compound & symmetry & system & measured & theory & remark & result \\
\hline
RhPt3 & Pm-3m, #221 & 6 GPa & - & r²SCAN & - & near-Fermi-level density of states (DOS, window half-width ≈ 0.2 eV) 1.692 states/eV per atom; average Fermi velocity 3.286 10⁵ m/s \\
RuPdF6 & R-3, #148 & - & - & r²SCAN & - & a 5.030 angstrom; length of lattice vector c 14.19 angstrom; density ρ 5.152 g/cm3; mean distance to the closest neighbouring atom 1.954 angstrom; shortest Pd–neighbor distance in the first coordination shell 2.157 angstrom; maximum first-shell Pd–neighbour separation r_max 2.157 angstrom \\
GaAl5 & C2, #5 & - & - & r²SCAN & doubtful: the cell and its end members may not have kept one structure & mixing energy relative to Ga and Al in the R-3m structure -33.91 meV per atom \\
VTiI6 & P-31m, #162 & - & - & r2SCAN+D3(BJ) & not the ground state & net spin moment 0.38 μB per atom \\
Ti2VB2 & P4/mbm & - & - & r²SCAN & - & mean atomic volume 11.1 Å³/atom \\
Re5Ga & Cmmm & -3% biaxial strain in the (100) plane & - & GGA-PBEsol & without LO-TO splitting & highest Γ-point phonon frequency 239 1/cm \\
Nb2LuLaO8 & I-4, #82 & - & - & MACE-MPA-0 (machine-learned potential) & - & maximum zone-centre vibrational frequency of the computational cell 776.5 1/cm \\
YNiB2 & Amm2 & - & - & HISS & - & lowest zone-centre optic mode frequency (negative when imaginary) 146.9 1/cm \\
AgCuScAlS4 & I-4 & - & - & r2SCAN+D3(BJ) & - & average electron effective mass 1.60 m_0 \\
4H-GaSe & - & -1% axial strain in the [1-100] direction & unstrained GaSe (ε, P-6m2): highest zone-centre phonon 308 cm⁻¹ (298 K, A1' mode, Raman) & PET-OMat-S+D3(BJ) (machine-learned potential) & without LO-TO splitting & highest Γ-point phonon frequency 302 1/cm \\
W2Ca3P6 & I4/mmm, #139 & - & - & r²SCAN & - & mean atomic volume 22.5 Å³/atom \\
Ag10InSn & C2/m & - & - & MS2 & - & near-Fermi-level density of states (DOS, window half-width ≈ 0.4 eV) 0.275 states/eV per atom \\